According to HSE12, the (010) face of orthorhombic intermetallic Ti₃ZnAl in No. 63 (10.3 Å thin film) has an electronic density of states near the Fermi level (within about 0.2 eV) of 0.842 states/eV per atom.